Crystal  Symmetry  Case  Functional  Result
CuBiSb2  P-3  -  r2SCAN+rVV10  density 7.89 g/cm³; energy above competing phases 49 meV/atom; cohesive energy 3.03 eV/atom; states at Fermi level 0.22 per eV per atom
CaCu4O3  Pmma  -  r²SCAN  density 6.04 g/cm³
PdPt2Au  Cmmm  -  r²SCAN  density 18.34 g/cm³; energy above competing phases 14 meV/atom; cohesive energy 4.76 eV/atom; states at Fermi level 1.28 per eV per atom
Ni2Cr2Se5  C2/m  -  r2SCAN+rVV10  density 6.15 g/cm³; energy above competing phases 59 meV/atom; cohesive energy 3.99 eV/atom
AcSbS3  P21/c  -  r2SCAN+rVV10  density 5.70 g/cm³; energy above competing phases -26 meV/atom; cohesive energy 4.64 eV/atom
Sr2Lu2O5  P21/m  -  r²SCAN  density 7.48 g/cm³; cohesive energy 6.38 eV/atom
Cu2HgRuSe4  P2/m  -  r2SCAN+rVV10  density 8.18 g/cm³; energy above competing phases 157 meV/atom; cohesive energy 3.48 eV/atom; states at Fermi level 0.26 per eV per atom
Na2LaTi2RuO9  P-3c1  -  r2SCAN+U  density 5.12 g/cm³; energy above competing phases 15 meV/atom
Ag3ZnO2  Pmm2  -  r²SCAN  density 7.99 g/cm³; energy above competing phases 58 meV/atom; cohesive energy 3.20 eV/atom; states at Fermi level 0.22 per eV per atom
AuSnO(BO3)  P-1  -  r2SCAN+rVV10  density 7.38 g/cm³; energy above competing phases 187 meV/atom; cohesive energy 5.16 eV/atom; states at Fermi level 0.03 per eV per atom
VCu2Bi  Pmm2  spin polarization neglected  r2SCAN+rVV10  density 9.66 g/cm³; cohesive energy 3.88 eV/atom; states at Fermi level 0.432 per eV per atom
Fe21Ga7O40  P1  -  r²SCAN  density 5.27 g/cm³; energy above competing phases 37 meV/atom; cohesive energy 5.14 eV/atom; states at Fermi level 0.17 per eV per atom
Ti2GeO3  C2/m  -  r2SCAN+U  density 4.53 g/cm³; energy above competing phases 91 meV/atom; states at Fermi level 0.07 per eV per atom
Th4Ir7Cu  R-3m  -  r²SCAN  density 17.41 g/cm³; energy above competing phases 23 meV/atom; cohesive energy 7.27 eV/atom; states at Fermi level 0.74 per eV per atom
V2CrB5  Cmcm  -  r²SCAN  density 5.44 g/cm³; energy above competing phases 1 meV/atom; cohesive energy 6.14 eV/atom; states at Fermi level 0.37 per eV per atom
Al2ZrS5  R3m  -  r2SCAN+rVV10  density 3.03 g/cm³; energy above competing phases 26 meV/atom; cohesive energy 5.04 eV/atom
Ca2GaSnN3  C2/m  -  r²SCAN  density 4.66 g/cm³; energy above competing phases 73 meV/atom; cohesive energy 4.22 eV/atom
Ni2ZrO5  P21/c  -  r2SCAN+U  density 5.91 g/cm³; energy above competing phases 95 meV/atom; states at Fermi level 0.11 per eV per atom
Ti2O3(SO4)  C2/m  -  r2SCAN+rVV10  density 3.00 g/cm³; energy above competing phases 112 meV/atom; cohesive energy 5.77 eV/atom
BaBiSnF7  P-1  -  r2SCAN+rVV10  density 6.38 g/cm³; energy above competing phases 3 meV/atom; cohesive energy 4.54 eV/atom
SrLaCuN2  Cmce  -  r²SCAN  density 5.89 g/cm³; energy above competing phases -20 meV/atom; cohesive energy 4.80 eV/atom
K2PdH4  I4/mmm  -  r²SCAN  density 2.42 g/cm³; energy above competing phases -34 meV/atom; cohesive energy 2.52 eV/atom
RuIr2O7  P21212  -  r2SCAN+rVV10  density 9.49 g/cm³; energy above competing phases 20 meV/atom; cohesive energy 5.14 eV/atom; states at Fermi level 0.48 per eV per atom
Ti5NiN  P21/m  -  r²SCAN  density 5.24 g/cm³; energy above competing phases 24 meV/atom; cohesive energy 5.43 eV/atom; states at Fermi level 0.73 per eV per atom